{"compound": "solid Na(C10H20O5)(hfac) (C10H20O5 has SMILES C1COCCOCCOCCOCCO1)", "system": "ordered representation of a disordered molecular crystal, in space group P-1, primitive cell containing 2 formula units", "method": "r2SCAN-D4//rev-vdW-DF2", "remark": "the same calculation in rev-vdW-DF2 missed its lab check on differences between like compounds", "sublimation energy excluding zero-point and thermal contributions [kJ/mol]": 140.7, "molar enthalpy of sublimation at T = 298 K [kJ/mol]": 134.3, "D4 London dispersion contribution to the sublimation energy (no vibrations) [kJ/mol]": 75.0}
{"compound": "solid Ti(iPr-amd)2Cl2", "system": "hypothetical P21/c molecular crystal with 8 formula units in the primitive cell, packing taken from the Zr analog", "method": "r2SCAN-D4//rev-vdW-DF2", "remark": "the same calculation in rev-vdW-DF2 missed its lab check on differences between like compounds; the crystal wasn't fully relaxed", "sublimation energy excluding zero-point and thermal contributions [kJ/mol]": 118.4, "latent heat of sublimation at 298 K, estimated by subtracting 2RT from the static energy [kJ/mol]": 113.4, "D4 London dispersion contribution to the sublimation energy (no vibrations) [kJ/mol]": 78.1}